First-principles data

Task: estimate the DFT-LDA result for the cadmium magnesium zinc telluride CdMg₃ZnTe₅ in Pm (remark: doubtful: it includes the strain energy of another functional's geometry).
Answer: energy of mixing from CdZn4Te5 and CdMg4Te5 in the Cm structure 9.750 meV/atom